DFT results

[r²SCAN+rVV10] OSG (SiCOH) with one methyl group per Si atom (modeled as Si22C22O33H66), one HCl molecule, at the saddle point of the hop through one cell's limiting aperture, centered 1.96 Å from the closest atom of the undeformed glass, nearest contact H–O 1.68 Å (remark: the glass is a bond-switching model; one of the path's saddles is unconfirmed, so the barrier may be too low; a lower path may be missing): guest harm. vib. freq. (highest, glass fixed) = 2380 1/cm, harmonic vibrational frequency of the guest's 2nd highest mode with the glass atoms frozen = 690 1/cm, harmonic wavenumber ν̃ of the 3rd highest guest mode in a rigid glass matrix = 520 1/cm, 4th highest harmonic normal-mode frequency of the gas species with the glass network fixed = 160 1/cm, 5th highest harmonic normal-mode frequency of the gas species with the glass network fixed = 110 1/cm
[r²SCAN+rVV10] amorphous Si36O75H6 cell representing SiO2 with one OH per six silicon atoms, one CH4 molecule, at the transition state in the bottleneck of one simulation cell, within a ring of 10 Si and 10 O, centered 2.37 Å from the nearest atom of the unperturbed glass, shortest contact H···O 2.02 Å (remark: the glass is a bond-switching model): 13th highest harmonic normal-mode frequency of the gas species with the glass network fixed = 190 1/cm, 14th highest harmonic normal-mode frequency of the gas species with the glass network fixed = 180 1/cm